Simulation summary

* Na2ZnSn3 (Cm), temperature: 300, bands: hse06, doping: 20: r2SCAN's bands fitted to HSE06's (with spin-orbit coupling) band gap of the bands used, in HSE06 with spin-orbit coupling, negative for an overlap -1.00 eV